Calculated properties

a CuInP2S6-type monolayer of AgScP2Se6, relaxed from a polar start, dipole pointing up by DFT-LDA (remark: not checked against measurements; it has no polar well) => valence-band maximum (VBM) vs. vacuum above the slab -5.745 eV, conduction band minimum relative to the top vacuum level -4.278 eV
gaseous MoCl(PMe3), name: chloro(trimethylphosphine)molybdenum by binary-encounter-Bethe (BEB) theory on G0W0 levels//ωB97X-D3(BJ) (remark: not checked against measurements) => maximum total electron-impact ionization cross section 24.4 Å², incident electron energy at maximum ionization cross section 65 eV
CaTiO3 in the perovskite structure with 1 Na and 1 Ta substituting for Ca and Ti, respectively, per 8 f.u., one quasi-random cell, stress-free, space group P1 by DD-PBE0 on r²SCAN+rVV10 geometries (remark: not checked against measurements) => calculated band gap E_g 4.02 eV
m-ZrO2, Ir dopant on a Zr site (Ir_Zr), charge +2, spin 3/2, about C1 symmetry, nucleus: Ir with 6 O at 1.87 to 2.01 Å, part of the defect and with the most spin by r²SCAN on HSE06 geometries => integrated spin magnetization in the atom's Voronoi volume 1.534 electrons
phosphosilicate glass (P/Si molar ratio 0.125, simulated as Si32P4O74), reaction P=O + H2 → P(H)-OH of one molecule with one P=O bond, at one 1.46 Å bond picked for a low transition state, with the attacked P bonded to 4 O, and the double bond's O to 1 P by r²SCAN+rVV10 (remark: the glass is a bond-switching model) => zero-point contribution to the precursor-state energy (referenced to the gas-phase molecule and pristine glass) 0.10 eV, ZPE correction to ΔE_rxn (relative to the separated gas molecule and glass) 0.27 eV
formation of SiCl(CH2)(CH3)2 and CHF3 from SiCl(CH3)3 and CF3 via gas-phase abstraction by PBE0-D3(BJ)//ωB97X-D3(BJ) => Δ_rH(298 K) -11.7 kJ mol⁻¹
monoclinic (P21/c) Hf0.5Zr0.5O2 with La on 12.5% of the cation sites, Ti on 6.25% of the cation sites and compensating vacancies on 3.12% of the O sites, stress-free, one quasi-random Hf13Zr13La4Ti2O62 cell by DFT (PBEsol) => direction-averaged clamped-strain static permittivity 23.0, lowest eigenvalue of the clamped static dielectric tensor 18.7, intermediate principal value of the clamped static dielectric tensor 24.1, maximum principal value of the clamped static dielectric tensor (constant strain) 26.1
bixbyite In2O3, Mg–Hf complex (Mg_In–Hf_In), in its lowest form at each charge by HSE06 hybrid DFT (remark: the supercell may bias an open shell's anisotropy; not checked against measurements) => P_min (q = +1, E_F at VBM), lowest principal value of the elastic dipole tensor P_ij (P > 0 for expansion) -6.5 eV, elastic dipole P_mid (intermediate eigenvalue, positive for outward expansion of the crystal), charge +1, E_F = VBM -5.3 eV, largest principal value of the elastic dipole tensor in charge state +1 with the Fermi level at the VBM (positive for lattice expansion) -2.5 eV
Mo(110) bearing 0.5 ML O at threefold hollow sites in a (2×1) arrangement, band of the antisymmetric deformation of CH3 bonded to Si (mixed with the antisymmetric deformation of CH3 bonded to N; umbrella of CH3 bonded to N; 7 modes per cell) at the reacting site after the step SiMe3(NMe2) → SiMe3* + NMe2*, 1.1 nm² cell by r²SCAN+rVV10 (remark: such values missed their lab check in r2SCAN+rVV10; the product may have lower forms) => intensity-weighted average harmonic wavenumber 1446 cm-1, harmonic band position after H → D exchange 1043 cm-1
the gas-phase protolysis Cu(P(CH3)3)Cp + HCOOH → Cu(P(CH3)3)(HCOO) + CpH by r²SCAN-D4//ωB97X-D3(BJ) (remark: the same calculation in ωB97M-V missed its lab check on transition metals' reaction enthalpies) => Δ_rH(298 K) 11.1 kJ mol⁻¹
the aqueous reaction H3PO4 + Ga(OH)2(NHGaF2(H2O))(H2O) → P(O)(OH)2(OGaF2(H2O)) + Ga(OH)2(NH2)(H2O), undissociated molecules at 1 mol/L in pure water, no explicit solvent by PBE0-D3(BJ)/SMD//B3LYP-D4 (remark: checked against only a few measurements) => free energy of reaction ΔG_r (T = 25 °C) -27.2 kJ mol⁻¹
MgO (Fm-3m), Li on Mg's site next to Li on Mg's site, charge 0, spin 1, about D2h symmetry, nucleus: Mg with 6 O at 2.04 to 2.12 Å, 2.1 Å from the atom with the most spin, mean of 4 alike by DD-PBE0 on HSE06 geometries (remark: HSE06, which gave the structure, may spread the hole too far) => ²⁵Mg NQCC 2.47 MHz, integrated spin magnetization in the atom's Voronoi volume 0.000 electrons
gas-phase ligand-exchange reaction WO2Cl2 + SiF4 → WO2ClF + SiClF3 by transition-state theory with Eckart tunneling on ωB97M-V//ωB97X-D3(BJ) (remark: not checked against measurements) => log10 k at 100 °C (high-pressure limit, k in cm³ molecule⁻¹ s⁻¹) -28.8, log10 k at 200 °C (high-pressure limit, k in cm³ molecule⁻¹ s⁻¹) -25.8, log10 k at 300 °C (high-pressure limit, k in cm³ molecule⁻¹ s⁻¹) -23.8, log10 k at 400 °C (high-pressure limit, k in cm³ molecule⁻¹ s⁻¹) -22.4
hexagonal La2O3 (#164), Pd interstitial (Pd_i) by r²SCAN with HSE06 band edges (remark: a lower state may be missing; less sure for a partly filled d or f shell; r2SCAN misplaces the host's 4f levels; the host's gap may be too narrow) => charge-state transition level (0/2-) referenced to the VBM 4.10 eV, charge-state transition level (0/2-) under the CBM 1.18 eV
BaTiO3 in the perovskite structure with 1 La and 1 Al substituting for Ba and Ti, respectively, per 8 f.u., one quasi-random cell, stress-free, space group R3m, pseudocubic axes a ≤ b ≤ c by r²SCAN+rVV10 (remark: not checked against measurements; includes local shifts around the defects) => mean Ti polar displacement along the a axis 0.062 Å, mean Ti polar displacement ⟨u_b⟩ 0.062 Å, average polar displacement of Ti along c 0.062 Å
α-cristobalite SiO2(101) with 4.9 single silanols per nm², reaction O-Cr(acac)2* + H2O → O-Cr(OH)(acac)* + Hacac (co-reactant's ligand exchange; following O-H* + Cr(acac)3 → O-Cr(acac)2* + Hacac; the grafted Cr is bonded to one O and one OH of the surface), 1.63 nm² cell by transition-state theory on RPBE//r²SCAN+rVV10 (remark: r2SCAN+rVV10 missed its lab check on barriers; a lower path may exist; the products lie above the transition state; the saddle may be that of another motion) => common logarithm of the rate constant in s⁻¹ for the adsorbed reactant to cross the barrier at 300 °C 3.2, common logarithm of the rate constant in s⁻¹ for the adsorbed reactant to cross the barrier at 400 °C 4.6
single palladium solute atom on a substitutional site 2.3 Å below the (10-11) surface of ruthenium by rev-vdW-DF2 => Pd height above the topmost atoms of the clean surface -2.31 Å, Pd displacement from the ideal lattice site 0.04 Å, shortest Pd–Ru distance 2.60 Å, Bader net atomic charge Q(Pd) -0.22 e, largest shift in a host atom's position 0.04 Å
the reaction TiCl4(g) + 2 SiH3CH3(g) → TiSi2(s) + 2 CH4(g) + 4 HCl(g) by ωB97M-V with measured sublimation enthalpies and rev-vdW-DF2's formation energy of the solid (remark: this method missed its lab check) => heat of reaction at 298 K (ΔH) 1.31 eV
reaction in which HF cleaves the Ge–N bond of GeF3-NH2, a model fragment of an oxidised germanium nitride surface, in an aqueous medium, 3 further explicit waters, etchant at 1 mol/L, associative path by DLPNO-CCSD(T)/CBS//B3LYP-D4 plus ωB97M-V/SMD solvation (remark: this method missed its lab check) => ΔG(separated reactants → reactant complex) at 25 °C 32.1 kJ mol⁻¹, free-energy difference at 25 °C (first intermediate, an adduct, minus separated reactants) -4.9 kJ mol⁻¹, ΔG(separated reactants → TS2) at 25 °C with 2 H transfers in TS2 0.7 kJ mol⁻¹, relative Gibbs energy of the adduct INT2 (25 °C, separated reactants as zero) -34.7 kJ mol⁻¹, Gibbs free energy of TS3 (Ge-O bond formation) relative to the separated reactants at 25 °C -25.5 kJ mol⁻¹, ΔG(INT3, adduct) vs. separated reactants at 25 °C -76.2 kJ mol⁻¹
Ga at the coincidence interface of Mo(110) with TiN(001), one solute atom per 0.84 nm², matched at 12:10 surface cells, rotated by 26.2°, TiN strained by -1.9% and -4.1% by RPBE (remark: the same calculation in r2SCAN missed its lab check; an idealized interface, with no sites tried inside the TiN; the fracture surfaces are metastable) => Rice-Wang change in cleavage work per impurity atom (negative when embrittling), impurity left on the TiN side of the cleaved interface 1.47 eV
2H-AlN, Ti–S complex (Ti_Al–S_N), charge 0, spin 1, about C3v symmetry, nucleus: S with 3 Al at 2.20 Å and 1 Ti at 2.35 Å, part of the defect, 2.35 Å from the atom with the most spin by DD-PBE0 on HSE06 geometries => ³³S nuclear quadrupole coupling constant 3.12 MHz, integrated spin magnetization in the atom's Voronoi volume 0.073 electrons
amorphous indium-gallium oxide (2:1 In:Ga), hydroxyl's O at interstitial H (charge +1) by LAK ΔSCF on r²SCAN geometries (remark: a learned potential made the glass; without the cell's charged background, about 0.2 eV higher per unit of positive charge; some sites include a lasting rearrangement of the glass) => relative O 1s binding energy (O mean in the defect-free film set to zero), mean across the 3 sites with 1 In + 1 Ga coordination 1.54 eV, relative O 1s binding energy (O mean in the defect-free film set to zero), mean across the 7 sites with 1 In + 2 Ga coordination 1.80 eV
gas-phase oxidative addition Rh(C2H4)2(acac) + H2O -> RhH(C2H4)2(acac)(OH) (acac = acetylacetonate), acac: acetylacetonate by PBE0-D3(BJ)//ωB97X-D3(BJ) (remark: the same calculation in ωB97M-V missed its lab check on transition metals' reaction enthalpies) => Δ_rH(298 K) 102.3 kJ mol⁻¹
amorphous Si3N4 with 4.3 NH2 and 4.3 NH per nm², band of the scissor of NH2 bonded to Si (2 modes per cell) at the reacting site after the step N-H* + Hf(NMe2)4 → N-Hf(NMe2)3* + HNMe2, 1.2 nm² cell by rev-vdW-DF2 (remark: not checked against measurements; one small patch, and a learned potential made the glass; the product may have lower forms) => infrared band strength per cell for out-of-plane polarisation 15 km/mol